| crystal | symmetry | case | theory | theoretical band-gap energy [eV] | experiment |
|---|---|---|---|---|---|
| CoFeNi | P3m1, No. 156 | cell parameters taken from RuCoNi | GGA-PBEsol | 0.00 | - |
| HoIO4Y2 | P4/mmm, No. 123 | cell parameters taken from HoBi2O4I | HSE | 2.86 | - |
| BiCa3O6 | R-3, No. 148 | cell parameters taken from Sr3BiO6 | BLYP | 0.00 | - |
| Mg2MnN3 | P-1, No. 2 | - | BEEF-vdW | 0.24 | - |
| Cu6MoS8Sn | F-43m, No. 216 | applied [110]–[001] shear of +5.4% | DFT-LDA | 0.62 | - |
| AgCNTe | Pnnm, No. 58 | - | GGA-PBEsol | 1.66 | - |
| SeTe | C2/m, No. 12 | - | sX-LDA | 0.00 | Se0.5Te0.5 (alloy, P3121): optical gap 0.75 eV (approximate, nominal composition, optical absorption) |
| Ca3N8NaTa4 | R-3m, No. 166 | uniaxial strain ∥ [11-20]: +1.5% | GGA-PBEsol | 0.00 | - |